DFT (PBEsol) run on monoclinic GaTi3C (110) (C2/m), 11.8 Å slab finished: workfunction = 3.15 eV
EV93 run on orthorhombic Sc2SbS (001) (Pnma), 13.1 Å slab finished: workfunction = 2.34 eV
HSE06 hybrid DFT run on MnTi2Te6, neutral missing Te atom (next to 1 Mn and 2 Ti) in a sheet, supercell of 27 atoms (remark: doubtful) finished: workfunction = 4.58 eV
HSEsol run on rhombohedral AlAu2Ca (11-20) (R-3m), 6.7 Å slab finished: workfunction = 3.18 eV